Simulation summary

Q: What does HSE give for intermetallic Ru$_4$Al$_3$Sn (space group Pmmm, No. 47) (lattice fixed to that of Ru$_4$Al$_3$Ge)?
A: The density of states within about 0.2 eV of the Fermi level is 0.488 states/eV per atom.

Q: What does r²SCAN give for AuAgZnIn (space group F-43m)?
A: The density of states within about 0.2 eV of the Fermi level is 0.195 states/eV per atom and the mean Fermi velocity is 15.02 10⁵ m/s.